Simulation summary

Calculations on BaFeCoP₂O₈ [R3, no. 146] with CHGNet 0.3.0 (machine-learned potential) yield a K0 of 52 GPa.

With DFT (PBEsol), we obtain for B2 PdAl [Pm-3m, no. 221] (ε_[111] = +1%, uniaxial) a N(E) within ~0.2 eV of EF of 0.318 states/eV per atom, a mean magnitude of the group velocity on the Fermi surface of 10.38 10⁵ m/s, a strain energy Es of 0.879 meV per atom and a uniaxial stress (+ tensile, − compressive) of 2.216 GPa.

With DFT (PBEsol), we obtain for K₂CeCu₂S₄ [C2/m, no. 12] (remark: doubtful: the gap is so narrow that the bands may be inverted) a harmonic average of the effective mass of holes over crystal directions of 1.128 m₀.

With hybrid DFT (HSE06), we obtain for AuAlS₂ [R3m, no. 160] (remark: doubtful: two programs disagree under PBEsol) a lattice parameter c of 20.56 Å.